DFT (r2SCAN) run on beta-SbO2 (space group C2/c) finished: mean bond length at the Sb site for 4-fold coordination = 2.045 Å
hybrid DFT (HSE06) run on In2GaAlSb2As2 (space group P1) finished: mean bond length at the Sb site for 4-fold coordination = 2.735 Å
DFT (r2SCAN) run on GaAl3SbAs3 (space group Pmm2, No. 25) finished: mean bond length at the Sb site for 4-fold coordination = 2.618 Å
DFT (r2SCAN) run on In4Al2NSb2As3 (space group Pm, No. 6) finished: mean bond length at the Sb site for 4-fold coordination = 2.707 Å, mean bond length at the As site for 4-fold coordination = 2.597 Å
DFT (r2SCAN) run on In2Ga4AsP3BiSb (space group C2, No. 5) finished: mean bond length at the Sb site for 4-fold coordination = 2.693 Å, mean bond length at the Bi site for 4-fold coordination = 2.737 Å
hybrid DFT (HSE06) run on In2GaAlSbAs3 (space group P1, No. 1) finished: mean bond length at the Sb site for 4-fold coordination = 2.710 Å
DFT (r2SCAN) run on InAl4Sb5 (space group Cm, No. 8) finished: mean bond length at the Sb site for 4-fold coordination = 2.707 Å
hybrid DFT (HSE06) run on In2Ga2Al2SbAs5 (space group P1, No. 1) finished: mean bond length at the Sb site for 4-fold coordination = 2.668 Å